Calculated properties

monoclinic Pt₂Y₆C (#12), temperature: 300
functional: HSE06
remark: without scattering by electrons or spins, k-mesh untested; metallic, and in good metals electrons carry most of the heat; the lattice part leaves out scattering by electrons, so may be too high
lattice thermal conductivity (LTC) along the highest-LTC direction, HSE06-BTE, 300 K: 2.49 W/m·K
orientation-averaged phonon thermal conductivity at room temperature excluding phonon-isotope scattering (BTE with the HSE06 hybrid functional): 2.06 W/m·K
phonon thermal conductivity along a at room temperature from the BTE with HSE06 force constants: 1.94 W/m·K
bb component of the lattice thermal conductivity tensor at room temperature (BTE with HSE06 force constants): 2.49 W/m·K
HSE06 lattice thermal conductivity κ_lat in the c direction at room temperature from the phonon Boltzmann equation: 1.76 W/m·K

triclinic Fe₃Ga₂P₄O₁₆ (#2)
functional: r²SCAN+U
atomic volume: 12 Å^3/atom

tetragonal CdBeSi₂As₄ (#82)
functional: HSE06
theoretical energy band gap: 1.8 eV

orthorhombic MgGeN₂
functional: AMSET without the carriers' screening of phonons (r²SCAN's bands fitted to HSE06's, with spin-orbit coupling)
Fröhlich scattering fraction for holes in the impurity-free crystal at room temperature: 55 %
AMSET p-type PF_best/PF_worst at room temperature and the optimal doping for the best axis: 3.3
doping-optimised p-type AMSET power factor along the most favourable axis at room temperature: 8.9 μW/(cm K²)
hole conductivity σp from AMSET (10¹⁹ holes/cm³, 300 K): 37 S/cm
μp from AMSET at room temperature and 10¹⁹ holes/cm³: 23 cm²/Vs

rhombohedral ordered Cd₀.₈Zn₀.₂Te (#160)
functional: r2SCAN
lattice thermal conductivity along the a axis at room temperature from the Boltzmann transport equation with r2SCAN: 4.01 W/m·K
κL along b at room temperature (r2SCAN, phonon BTE): 4.01 W/m·K
lattice contribution to the c-axis thermal conductivity at room temperature from Boltzmann transport theory at the r2SCAN level: 3.85 W/m·K
phonon mean free path at which the normalized cumulative κL reaches 0.5 (BTE with r2SCAN, T = 300 K): 107.2 nm
mean κ_lat at room temperature with no phonon–isotope scattering (r2SCAN phonon BTE): 4.01 W/m·K
Γ_4ph/Γ_total of heat-carrying phonons at room temperature (r2SCAN, BTE): 23.1 %

orthorhombic InBiTe (#55), start: r²SCAN, carriers: electrons
functional: G₀W₀@r²SCAN, with spin-orbit coupling where it matters, at 300 K
G0W0 electron density-of-states effective mass: 0.15 mₑ

hexagonal Cu₃Si (#194)
functional: r2SCAN
atomic volume: 12 Å^3/atom

orthorhombic SnMgAsP (#24)
functional: r2SCAN
crystal density: 3.94 g/cm^3
decomposition energy ΔEd (compound minus competing phases): 3 meV/atom
cohesive energy: 3.21 eV atom⁻¹